Task: estimate the HISS result for a defect pair of a boron atom occupying a silicon lattice site and copper in an interstitial position (B_Si–Cuᵢ) in quartz (silica) (P3₂21, #154) (net spin 1 μB at charge +1 and 0 μB at charge 0) (remark: such values missed their lab check).
Answer: vertical emission energy if radiative (electron capture at charge +1) 4.30 eV, vertical photoionization energy (electron release from charge 0) 6.95 eV, vertical emission energy if radiative (hole capture at charge 0) 2.02 eV and vertical photoionization energy (hole release from charge +1) 4.68 eV

Task: estimate the RPBE//rev-vdW-DF2 result for the reaction Rh(EtCp)(chd)* → Rh(cyclo[CH2CHCHCHCHCH])(EtCp)* + H* on Rh(111) precovered with 7.6 O per nm² (1.57 nm² cell, chd: 1,3-cyclohexadiene) (remark: the layer has a lower arrangement that the search missed; counts from the reactant's rearranged layer; the top may be too high, as its layer is in a higher form than the reactant's; the search may have missed a lower arrangement of the layer; any barrier to entering the layer is left out).
Answer: energy of the transition state relative to the gas-phase reactant 0.51 eV

Task: estimate the RPBE//rev-vdW-DF2 result for SiH₃CH₃ adsorption on the Ru/Si-terminated CsCl-type RuSi(110) surface bearing 7.2 Cl per nm² (0.97 nm² cell) (remark: the same calculation in rev-vdW-DF2 missed its lab check on clean surfaces; the layer rearranges into a higher form than its reference, and a lower one may exist; it may split as it lands).
Answer: change in adsorption energy from the clean surface (positive if weaker) 1.15 eV

Task: estimate the RPBE on rescaled r2SCAN geometries result for the V_Ti–I complex in AlN₂Ti (I4₁/amd, #141) (remark: not checked against measurements; the small cell strains the interstitial, raising its energy; the lone vacancy reconstructs, with one Al atom moved from its own site to a site of Ti).
Answer: log10 of the vacancies per host atom needed to trap half of the I (100 °C) -51.0, log10 of the vacancies per host atom needed to trap half of the I (400 °C) -28.2 and log10 of the vacancies per host atom needed to trap half of the I (800 °C) -17.6

Q: What does rev-vdW-DF2 give for the surface reaction Ti(CH₃)Cl₂_ads → Ti(CH₃)Cl_ads + Cl_ads on TiN(100), N/Ti termination (remark: this method puts whole depositions too far uphill)?
A: The reaction energy (each species adsorbed separately) is 0.69 eV.

Task: estimate the DFT (r2SCAN) result for Ge-substituted BP (F-43m, 1.56% Ge occupancy on the B site, 6.7×10²⁰ cm⁻³) (periodic array of neutral dopants, at the undoped r2SCAN lattice, no spin-orbit coupling) (remark: the same calculation in HSE06 missed its lab check).
Answer: Fermi level above the valence band edge 1.536 eV, optical effective mass of the electrons 0.376 m_e and unscreened plasma energy 1.57 eV

Q: What does r2SCAN-D4//ωB97X-D3(BJ) give for the gas-phase dissociative ionization e⁻ + TiCl3(hmds) → TiCl2(hmds)⁺ (rearranged) + Cl + 2 e⁻ (hmds: bis(trimethylsilyl)amido) (remark: not checked against measurements)?
A: The thermochemical threshold energy at 0 K is 10.49 eV.

Q: What does r2SCAN+rVV10 give for one He atom in vitreous GeO₂ (remark: not checked against measurements; a learned potential made the glass)?
A: The solution energy at the lowest site (from the free gas, negative if bound, median over 5 cells) is -0.04 eV and the solution energy at the lowest site with zero-point energy (from the free gas, negative if bound, median over 5 cells) is -0.02 eV.